Simulation summary

Formula	System	Functional	Remark	d_min(Cl_ads–Rh_surf) [Å]	Longest Cl–Rh bond length to the surface [Å]	Height above the topmost non-hydrogen atom of the adsorbate-free surface [Å]
bare Rh(111)	Cl atom (bonded to 3 Rh of the surface) of the adsorbed product of the step MoOCl4 → MoOCl3* + Cl*, coverage 1.01 per nm²	r2SCAN+rVV10	the product may have lower forms	2.43	2.45	1.9